DFT results

InNaTe2 [I-42d] by r2SCANh => theoretical direct gap Eg,dir 2.290 eV
RaSe3Sr2 [P-3m1], +2% biaxial strain in the (11-20) plane by hybrid DFT (HSE06) => theoretical direct gap Eg,dir 3.345 eV